Simulation summary

| Compound | Case | Theory | Remark | XPS chemical shift of Zr 3d5/2 from the substrate component [eV] |
|---|---|---|---|---|
| bare monoclinic-phase ZrO2 (-111) substrate | surface Zr atom (bonded to 6 O, and to N of the adsorbate; 1.0 Å below the adsorbate-free surface's top heavy atom; one of 3 alike) beside intact adsorbed ZrCp(NMe2)3, adsorbate coverage of 0.75 per nm² | HSE06 ΔSCF on r2SCAN+rVV10 geometries | its lab check passed, but had no case like this; less sure for a transition metal in a compound | -0.01 |